| crystal | space group | case | method | adsorption energy of H on an anion [eV] |
|---|---|---|---|---|
| (001) Ga1 O9 Sr2 V2 surface | No. 11 | on: anion | r2SCAN+U | -3.13 |
| (110) Al1 Fe1 O5 Sr2 surface | No. 46 | on: anion | r2SCAN+U | -1.94 |
| (110) Co2 Li1 O4 surface | No. 74 | on: anion | r2SCAN+U | -2.06 |
| (001) K2 O10 U1 W2 surface | No. 62 | on: anion | r²SCAN | -0.25 |
| (100) O7 Ti1 V2 surface | No. 205 | on: anion | r2SCAN+U | -0.42 |